PET-OMat-S (machine-learned potential) gives Ca₂NiPtN (P4/mmm, #123) a ΔEf of -0.7 eV atom⁻¹.

HSE12 predicts that Y2AsN (P4/mmm) (at 10 GPa) has a volume of 18 Å3/atom.